Calculated properties

LAK on r2SCAN geometries run on amorphous InGaZnO4 (cooled at 270 K/ps), O atom (bonded to 1 In, 1 Ga and 1 Zn; 3.49 Å from the defect) at an O vacancy holding one H (charge -1; as H on metal; the missing O was bonded to 2 In, 1 Ga and 1 Zn; nearest metals In at 1.9 Å, Ga at 1.9 Å, Zn at 2.0 Å, In at 2.7 Å and Ga at 3.6 Å) (remark: such values missed their lab check; a learned potential made the glass; it may ionize in a larger cell; metals trap two of the electrons, and in HSE06 such forms are almost never as stable as charge +1) finished: electric quadrupole coupling constant C_Q of the O-17 nucleus = 5.21 MHz
r2SCAN-D4//ωB97X-D3(BJ) run on the gas-phase dissociative ionization e⁻ + SbOBr2 → SbOBr⁺ + Br + 2 e⁻ (remark: not checked against measurements) finished: thermodynamic energy threshold E_thr at 0 K = 11.07 eV
hybrid DFT (HSE06) run on Ga dangling-bond centre with two As and one O neighbours near the interface of Al2O3 and cation-terminated In0.5Ga0.5As(001), 0.5 Å into the In0.5Ga0.5As from interface 1, the upper cation-terminated (001) face of In0.5Ga0.5As against Al2O3, total charge 0, reaction: Ga-H → bare Ga + H in a nearby bond (remark: one path at one site in one model; the bonds that change differ from those named; the products have a lower arrangement; not checked against measurements) finished: energy of the transition state relative to the final state = 0.46 eV, energy change of the reaction (products minus reactants) = 1.32 eV
r2SCAN+rVV10 run on HCl-covered GaN(10-10) (1.0 HCl/nm², initially bare), A = 0.99 nm² per surface cell finished: mean Bader charge of added Cl bonded to 1 Ga = -0.64 e, mean bonded Cl-Ga interatomic distance, added Cl attached to 1 Ga = 2.167 Å